Crystal  Case  Theory  Density of states within about 0.2 eV of the Fermi level [states/eV per atom]
Ni3Ti-type ZrPt3 (0001)  thickness t = 6.9 Å  r2SCAN meta-GGA  0.588